Computed values

* Al_In point defect close to the interface of amorphous Al2O3 on amorphous In3GaZn2O8, 5-coordinated site (all O) in amorphous Al2O3, 0.1 Å away from interface 1: DFT-r2SCAN (remark: one site in one model; shallow levels aren't counted) preferred charge state for a Fermi level at the valence band top of amorphous In3GaZn2O8 2 e, stable charge q with the Fermi energy at the amorphous In3GaZn2O8 conduction-band edge 0.00 e